Calculated properties

When the step from cyclo[CCCH₂CH₂CCHCH₂CH₂]* and O* (initial state) to cyclo[CCCH₂CH₂CHCCH₂CH]* and OH* (final state) on the Ir(211) facet is calculated with optB88-vdW//rev-vdW-DF2 (remark: the same calculation in rev-vdW-DF2 missed its lab check; the barrier may be too low, as DFT didn't follow the whole path), the Ea relative to separately adsorbed reactants is 2.29 eV.
When the reaction Mo((CH3)3CN)2Cl2* + BH2* → Mo((CH3)3CN)2Cl* + BH2Cl* on Mo(110) is calculated with optB88-vdW//rev-vdW-DF2 (remark: the same calculation in rev-vdW-DF2 missed its lab check), the Ea relative to separately adsorbed reactants is 0.98 eV.
When the reaction CH3NC(CH3)O* + O* → CH3C(O)NCH2* + OH* on Ru(10-15) is calculated with RPBE//rev-vdW-DF2, the Ea relative to separately adsorbed reactants is 2.11 eV.
When the reaction CH3NC(CH3)NC* + O* → CH2NC(CH3)NC* + OH* on Ni(111) is calculated with optB88-vdW//rev-vdW-DF2 (remark: the same calculation in rev-vdW-DF2 missed its lab check), the Ea relative to separately adsorbed reactants is 1.24 eV.
We ran RPBE//rev-vdW-DF2 on Al(CH₃)* + H* → Al* + CH₄* on the W(110) surface and found that its Ea relative to separately adsorbed reactants is 2.04 eV.
When AlH(CH₃)₂* + RuF₅* -> AlH(CH₃)₂F* + RuF₄* on Al-terminated RuAl (100) is calculated with optB88-vdW//rev-vdW-DF2 (remark: the same calculation in rev-vdW-DF2 missed its lab check), the Ea relative to separately adsorbed reactants is 0.51 eV.
We ran RPBE//rev-vdW-DF2 on TaBr₅* + AlCl₃* -> AlBrCl₃* + TaBr₄* on Al-terminated Al₃Ta (110) (remark: close to its periodic image, so may depend on the cell's size; further bonds break past the saddle) and found that its Ea relative to separately adsorbed reactants is 0.85 eV.
We ran r2SCAN+rVV10//rev-vdW-DF2 on the reaction CoCp(CO)2* + H* → Co(CO)2* + CpH* on Al/Co-terminated CoAl(110) (remark: the same calculation in rev-vdW-DF2 missed its lab check; the program warned about an electronic state; the energy of spin polarization is rev-vdW-DF2's; only an estimate, as no saddle converged; the slab's lower magnetic state isn't used) and found that its Ea relative to separately adsorbed reactants is 1.64 eV.
When the reaction Ni(EtCp)* + H* → Ni* + EtCpH* on Al/Ni-terminated NiAl(110) (EtCpH: 1-ethylcyclopentadiene) is calculated with RPBE//rev-vdW-DF2 (remark: only an estimate, as no saddle converged), the Ea relative to separately adsorbed reactants is 2.29 eV.
We ran RPBE//rev-vdW-DF2 on the reaction of TiBr₂* with H* to form TiBr* and HBr* on Si-terminated C49-TiSi₂(021) (cell with a < c < b) and found that its Ea relative to separately adsorbed reactants is 1.32 eV.
We ran optB88-vdW//rev-vdW-DF2 on the reaction TiI2* + H* → TiI* + HI* on N/Ti-terminated TiN(100) (remark: the same calculation in rev-vdW-DF2 missed its lab check; the saddle is mainly another motion than the bond's breaking; the top lies below the separated reactants or products) and found that its Ea relative to separately adsorbed reactants is 2.47 eV.
We ran RPBE//rev-vdW-DF2 on the Langmuir–Hinshelwood step Rh(CH₂CHCH₂)₃* + H* → Rh(CH₂CHCH₂)₂* + CH₃CHCH₂* on the (111) surface of Rh precovered with 5.1 H per nm² (1.57 nm² of surface per periodic cell) (remark: a lower path, on which other bonds change too, may exist; only an estimate, as no saddle converged) and found that its Ea relative to separately adsorbed reactants is 0.44 eV.
We ran r2SCAN+rVV10//rev-vdW-DF2 on *CH₃N(CH₃)CHC(CH₂)O + *O → *CH₃N(CH₂)CHC(CH₂)O + *OH on Cu(111) (remark: the same calculation in rev-vdW-DF2 missed its lab check) and found that its Ea relative to separately adsorbed reactants is 0.64 eV.
When the reaction AlH(CH3)2Cl* + ScCl2* → Al(CH3)2Cl* + ScHCl2* on Al/Sc-terminated Al3Sc(111) is calculated with r2SCAN+rVV10//rev-vdW-DF2 (remark: the same calculation in rev-vdW-DF2 missed its lab check; the barrier may be too low, as DFT didn't follow the whole path; a lower minimum lies just before the saddle; the top lies below the separated reactants or products), the Ea relative to separately adsorbed reactants is -0.18 eV.
We ran optB88-vdW//rev-vdW-DF2 on the reaction (MeCp)* + O* → cyclo[C(CH2)CHCHCHCH]* + OH* on Pt(111) (remark: the same calculation in rev-vdW-DF2 missed its lab check; the barrier may be too low, as DFT didn't follow the whole path) and found that its Ea relative to separately adsorbed reactants is 0.87 eV.
When Al(C₂H₅)₃(ads) + TiBr₄(ads) → Al(C₂H₅)₃Br(ads) + TiBr₃(ads) on Al-terminated γ-TiAl(110) is calculated with RPBE//rev-vdW-DF2 (remark: the saddle is only one stage's, and another may be higher; DFT didn't follow the whole path), the Ea relative to separately adsorbed reactants is 0.38 eV.
When the reaction Ni(acac)2* + H* → Ni(acac)* + Hacac* on Si-terminated NiSi2(111) (Hacac: acetylacetone (enol), acac: acetylacetonate) is calculated with optB88-vdW//rev-vdW-DF2 (remark: the same calculation in rev-vdW-DF2 missed its lab check; the path may rise further; only an estimate, as no saddle converged), the Ea relative to separately adsorbed reactants is 0.95 eV.
When the reaction Si2H6* + Br* → SiH3SiH2* + HBr* on Si-terminated NbSi2(10-12) is calculated with rev-vdW-DF2 (remark: this method missed its lab check), the Ea relative to separately adsorbed reactants is 1.53 eV.
When the reaction MoCl4* + SiCl3* → MoCl3* + SiCl4* on Si-terminated hexagonal MoSi2(10-11) is calculated with r2SCAN+rVV10//rev-vdW-DF2 (remark: the same calculation in rev-vdW-DF2 missed its lab check; the surface itself rearranges; only an estimate, as no saddle converged; further bonds break past the saddle), the Ea relative to separately adsorbed reactants is 0.45 eV.
When the reaction NH2* + O* → NH* + OH* on Al/Ir-terminated IrAl(110) is calculated with r2SCAN+rVV10//rev-vdW-DF2 (remark: the same calculation in rev-vdW-DF2 missed its lab check), the Ea relative to separately adsorbed reactants is 0.96 eV.
We ran r2SCAN+rVV10//rev-vdW-DF2 on the reaction AlH(CH3)2* + TiF4* → AlH(CH3)2F* + TiF3* on Al-terminated Al3Ti(110) (remark: the same calculation in rev-vdW-DF2 missed its lab check) and found that its Ea relative to separately adsorbed reactants is 1.07 eV.